DFT results

1. TaAs (I41md): PBEsol, fully quasi-harmonic PBEsol orientation-averaged coefficient of linear thermal expansion α at 300 K in the full quasiharmonic approximation 6.2 ×10⁻⁶ K⁻¹
2. RbYCdSe<sub>3</sub> (No. 63): hybrid DFT (HSE06) calculated VBM–CBM gap 3.0 eV
3. YIn(AsO<sub>4</sub>)<sub>2</sub> (No. 119): DFT (r2SCAN) CBM effective mass 0.38 m0
4. ScRhSi (No. 62): r²SCAN+rVV10, from the optical spectrum conduction-electron plasma energy 2.67 eV
5. orthorhombic MnCoGe: DFT (r2SCAN) cell volume per atom 13 Å3/atom
6. K<sub>4</sub>BaP<sub>2</sub>Se (No. 140): DFT (r2SCAN) heat of formation -0.9 eV per atom
7. Tl<sub>2</sub>Te<sub>2</sub>Se (No. 62): G0W0 with spin-orbit coupling calculated VBM–CBM gap 1.0 eV
8. GaAlO<sub>3</sub> (No. 148): DFT (r2SCAN) heat of formation -2.7 eV per atom
9. P<sub>4</sub>S (No. 38): DFT (r2SCAN) density 2.08 g cm⁻³, energy relative to the most stable decomposition products -7 meV per atom, cohesion energy 3.39 eV per atom
10. Cs2Se3S2 (Cm): r²SCAN+rVV10 calculated VBM–CBM gap 1.4 eV
11. KCO3 (P21/c): DFT (r2SCAN) calculated VBM–CBM gap 4.9 eV
12. Lu3Y2Ge3 (Amm2): DFT (r2SCAN) net magnetization 0.0 Bohr magnetons per atom